Calculated properties

InGaAlTe3 in Cm by rev-vdW-DF2 => E$_{mix}$ (ref. Ga$_{2}$AlTe$_{3}$ and In$_{2}$AlTe$_{3}$, both C2/m) 7.434 meV/atom
PdCoO$_{2}$ delafossite, Hf replacing Pd (Hf$_\text{Pd}$), 1 in 7 by GGA-PBEsol => DOS within ~0.4 eV of E$_{F}$ 0.295 states/eV per atom
B1 GaN, vanadium replacing Ga, 1 in 16 by r²SCAN => lattice parameter a 4.220 Å, average of the 6 shortest interatomic distances from the doping site 2.124 Å, relative change in volume per atom 0.241 %
antiperovskite Ba3SnO in Pm-3m, S substituting for Sn, 1 in 7 by r2SCAN+D3(BJ) => computed energy separation between the highest filled and lowest empty states 0.000 eV
HfFeIrGa in F$\bar{4}$3m, cubic by GGA-PBEsol (remark: without LO-TO splitting) => highest Γ-point phonon frequency 224 cm^-1
GdNi$_{4}$As$_{2}$ in P4$_{2}$/mnm, tetragonal, (001) surface plane, 9.3 Å film by HSE => DOS within ~0.2 eV of E$_{F}$ 0.136 states/eV per atom, degree of spin polarisation around E$_{F}$ 16.70 %, largest local spin magnetic moment μ$_{spin}$ 7.070 μ_B
TaWSi$_{2}$C$_{4}$ in Cm, monoclinic by GGA-PBEsol => volume per atom 11.8 Å^3/atom
Y$_{5}$Sc$_{3}$As$_{8}$ in R$\bar{3}$m, rhombohedral, neutral As vacancy (V$_\text{As}$) (next to 3 Sc and 3 Y), 32-atom cell, from the pure elements by HSE (remark: doubtful: it includes the strain energy of another functional's geometry) => energy of formation 3.47 eV
Sc$_{3}$InO in R$\bar{3}$m, rhombohedral, P replacing O (P$_\text{O}$), 1 in 7 by GGA-PBEsol => ΔE$_{sub}$ 4.18 eV
MnCO3(010) in P2/c, monoclinic, 14.3 Å thick by GGA-PBEsol (remark: not the ground state) => surface energy γ 0.72 J/m²
Ir$_{8}$SiGe$_{3}$ in Pm, monoclinic by MACE-MPA-0 (machine-learned potential) => polycrystalline shear wave velocity 2.300 km s⁻¹, θ$_{D}$ from the mean sound velocity 318.8 K
Ba$_{2}$CoNiGa$_{4}$ in P$\bar{1}$, triclinic by HSE (remark: doubtful: it includes the strain energy of another functional's geometry) => E$_{mix}$ (ref. BaNiGa$_{2}$ and BaCoGa$_{2}$, both Cmcm) -1.687 meV/atom
Pd$_{2}$B in Pnnm, orthorhombic, (010) surface plane, 10.2 Å film by HSEsol => E$_{vac}$ − E$_{F}$ 4.61 eV
Fe2Pd8Ag in C2/m by r²SCAN => wavenumber of the lowest-lying optical phonon at the Brillouin zone centre (negative if imaginary) 90.54 cm^-1
CrPt$_{2}$Al in P4/mmm, tetragonal, neutral Cr on the Al site (Cr$_\text{Al}$), 32-atom cell by r²SCAN => average nearest-neighbor outward relaxation at the defect site 0.013 Å, maximum atomic displacement in the host lattice 0.018 Å
AuCu2Zn, (100) film, about 8 Å thick, with Ag for the outermost Au by GGA-PBEsol => mean NN distance 2.575 Å, thickness t measured between outermost atomic centres 5.812 Å, first-neighbor distance from a substitutional site to the film's host atoms 2.659 Å
YMnGe in P4/nmm, tetragonal, (001) surface plane, 14.3 Å film by HSE => DOS within ~0.2 eV of E$_{F}$ 0.251 states/eV per atom, degree of spin polarisation around E$_{F}$ -44.11 %, largest local spin magnetic moment μ$_{spin}$ 3.897 μ_B
PrNi$_{5}$ in P6/mmm, hexagonal by GGA-PBEsol => magnetic moment 0.05 μ_B/atom
WIr, (110) slab, about 8 Å thick ({100} on the underlying cubic axes), with Co for the outermost Ir by GGA-PBEsol => E$_{vac}$ − E$_{F}$ 4.45 eV
Pb$_{3}$SnS$_{4}$ in Amm2, orthorhombic, neutral S on the Pb site (S$_\text{Pb}$) (site 1 of 2), 24-atom cell by HSE => computed energy separation between the highest filled and lowest empty states 0.579 eV, cell spin magnetic moment 2 μ_B, largest local spin magnetic moment μ$_{spin}$ 0.663 μ_B
Ca2Cu in Pnma by r²SCAN => enthalpy of formation -0.08 eV per atom
TiV2 in I4/mmm, (110) surface, 6.4 Å film by HSEsol => DOS within ~0.2 eV of E$_{F}$ 1.108 states/eV per atom
KIrS$_{2}$ in P$\bar{3}$m1, trigonal, (11$\bar{2}$0) surface plane, 11.0 Å film by HSE12+SOC => computed direct gap E$_{g}$,dir 1.726 eV
Mg$_{9}$In$_{4}$ in I4/m, tetragonal, neutral Mg on the In site (Mg$_\text{In}$), 39-atom cell by LDA => DOS within ~0.4 eV of E$_{F}$ 0.390 states/eV per atom
Sr$_{2}$CuSi in R3m, rhombohedral, (11$\bar{2}$0) surface plane, 4.2 Å film by GGA-PBEsol => E$_{vac}$ − E$_{F}$ 2.76 eV
LaScO$_{2}$S in Cmcm, orthorhombic by SevenNet-0 (machine-learned potential) => volume per atom 17.5 Å^3/atom
MnPdTe$_{4}$, (010) slab, about 8 Å thick ({11-20} on the underlying hexagonal axes), with Fe for the outermost Mn by HSE12s => largest local spin magnetic moment μ$_{spin}$ 4.099 μ_B
Bi$_{2}$SbGaTe$_{6}$, P replacing Te (P$_\text{Te}$) (site 5 of 6) in a sheet, 1 in 12 by GGA-PBEsol (remark: doubtful) => E$_{vac}$ − E$_{F}$ 5.05 eV
Pb$_{5}$Sn$_{2}$S$_{5}$Se$_{2}$ in Cm, monoclinic, Ga replacing Pb (Ga$_\text{Pb}$) (site 1 of 5), 1 in 15 by r²SCAN (remark: doubtful: the k-mesh, or the interpolation on it, may be too coarse) => average of the 6 shortest interatomic distances from the doping site 2.858 Å
In5PAs4 in I4/mmm by MACE-MPA-0 (machine-learned potential) => elastic tensor component C$_{44}$ 19.87 GPa, Poisson's ratio from the Hill-averaged bulk and shear moduli 0.314, polycrystalline longitudinal sound velocity 3.965 km s⁻¹, polycrystalline shear wave velocity 2.063 km s⁻¹, θ$_{D}$ from the mean sound velocity 242.0 K
InGaAl4As6 in Cm by r²SCAN => lattice parameter a 7.026 Å, b 12.20 Å, lattice constant c 4.065 Å, ρ$_{calc}$ 4.336 g/cm³, mean NN distance 2.465 Å, average distance from In to its 4 nearest neighbors 2.615 Å
Cs$_{2}$MoF$_{5}$ in P4/mmm, tetragonal, neutral F vacancy (V$_\text{F}$) (5-fold site), 32-atom cell by TM => cell spin magnetic moment 1 μ_B, largest local spin magnetic moment μ$_{spin}$ 2.901 μ_B